thermal ALD of Ni on Ni(111) from NiCp(NO), then O2, then NH3, doses: 10 Pa for 2 s then 100 Pa for 10 s then 100 Pa for 10 s, with 5 s purges by a mean-field microkinetic model on RPBE//rev-vdW-DF2 (worse than guessing on published processes) (remark: this model missed its lab check; the model has no sink for the precursor's carbon, so any that stays limits growth; saturation is unsure, as dense layers rebuild the surface; no growth of Ni, with solid C favoured; that may be false, as this functional puts deposition too far uphill) -> net number of Ni atoms deposited per unit area per cycle at 100 °C 0.00 atoms/nm²
TiN (Fm-3m), interstitial Be by PBEsol on r²SCAN geometries (remark: not checked against measurements) -> solution energy of Be relative to bulk Be 3.76 eV
Ru (P63/mmc), cleavage through a sheet of Rh on Ru sites in the (0001) plane, 3.95 Rh per nm² or 1 per 4 primitive cells of the plane, neutral cell, cut between atomic planes 2.13 Å apart by r²SCAN+rVV10 on r²SCAN geometries (remark: not checked against measurements) -> change in rigid work of separation per Rh atom relative to the pure crystal -0.42 eV, σ_max of the rigid traction–separation curve (estimated at the r²SCAN peak position) 40.7 GPa, relative change in peak traction compared with the pure crystal, estimated at the r2SCAN peak opening -3.2 %
Al2MgO4 spinel (Fd-3m), Pb_{Mg} by r²SCAN with HSE06 band edges (remark: a further charge may be stable) -> highest stable defect charge state 2 e, minimum stable charge state 0.00 e